Simulation summary

crystal  functional  remark  activation barrier relative to the adsorbed reactant [eV]
breakdown of SiH2OCH(CH3)2 already adsorbed on Si/Ti-terminated Ti5Si3(0001) into CH3CH(CH3)O* and SiH2*  optB88-vdW//rev-vdW-DF2  the same calculation in rev-vdW-DF2 missed its lab check; the program warned about an electronic state; the barrier may be too low, as DFT didn't follow the whole path  0.49